At the DFT (PBEsol) level, Fe14AlSn [Cmmm] (-2% biaxial strain in the (010) plane) shows a net magnetization of 1.75 μB per atom. According to hybrid DFT (HSE06), CaNiO3 [Pm-3m] (remark: doubtful) has a net magnetization of 0.13 μB per atom. According to DFT (r2SCAN), Na2FeSnSe4 [I-4] (remark: not the ground state) has a net magnetization of 0.00 μB per atom. According to LDA+U, CrAsSe [Pca2_1] (spins 90° spiral) has a net magnetization of 0.00 μB per atom. At the DFT (r2SCAN) level, MnFe3Pd3Ni [Pmm2] (at 2 GPa) shows a net magnetization of 1.86 μB per atom. At the OFR2 level, K2ReF6 [P-3m1] shows a net magnetization of 0.33 μB per atom. At the DFT (LDA) level, U3Fe2NiAl3 [P-62m] shows a net magnetization of 0.29 μB per atom. At the MS-B86bl level, RhCo2Ni8 [C2/m] (-2.4% biaxial strain in the (010) plane) shows a net magnetization of 0.90 μB per atom. At the DFT (r2SCAN) level, Mn5Ga2C3 [R-3m] (on the lattice of Ti5Ga2C3) shows a net magnetization of 1.34 μB per atom. According to DFT (PBEsol), Fe5PtPdNi [Amm2] has a net magnetization of 1.82 μB per atom. According to v2-sregTM, CrSI [Pmmn] has a net magnetization of 1.00 μB per atom. At the MVS level, Fe4PtNi [Cmmm] (-0.8% biaxial strain in the (001) plane) shows a net magnetization of 2.09 μB per atom.